NpN (Fm-3m): theory against experiment

Lattice constant a: calculated: DFT-PBEsol 4.796 Å | expt.: 4.898 Å; 4.9 Å (rock-salt, 300 K); 4.897 Å (NaCl type); 4.898 Å (NaCl type)
Net moment: calculated: WC 1.397 μB/atom; PBEsol+SOC 1.107 μB/atom; DFT-r2SCAN 1.814 μB/atom; MS-PBEl 1.42 μB/atom; OFR2 1.393 μB/atom; r²SCAN+SOC 1.463 μB/atom; r²SCAN-L 1.445 μB/atom; DFT (LDA) 1.279 μB/atom; DFT-PBEsol 1.401 μB/atom; DFT-HSE06 1.777 μB/atom | expt.: 0.7 μB (saturation moment per atom, NaCl type)
Formation energy: calculated: MS-PBEl -0.79 eV/atom; DFT-PBEsol -1.064 eV/atom; DFT-r2SCAN -1.555 eV/atom; PET-OMat-S (machine-learned potential) -1.216 eV/atom; MACE-MPA-0 (machine-learned potential) -1.19 eV/atom; DFT (LDA) -1.133 eV/atom | expt.: -305 kJ/mol, or -1.58 eV/atom (formation enthalpy, 298.15 K, assessed value, from vaporisation data near 2000 K, vapour pressure measurements)
Band gap: calculated: DFT-r2SCAN 0.00 eV; HISS 0.00 eV; r²SCAN+SOC 0.00 eV; DFT-HSE06 0.00 eV; DFT (LDA) 0.00 eV; PBEsol+SOC 0.00 eV; DFT-PBEsol 0.00 eV; WC 0.00 eV; OFR2 0.00 eV; MS-PBEl 0.00 eV; r²SCAN-L 0.00 eV | expt.: 0 eV (NaCl type, metallic, no gap)
Density: calculated: DFT-PBEsol 15.12 g/cm³; DFT-r2SCAN 13.63 g/cm³ | expt.: 14.2 g/cm³ (X-ray density); 14.19 g/cm³ (cubic); 14.1 g/cm³ (NaCl type); 14.191 g/cm³ (X-ray density)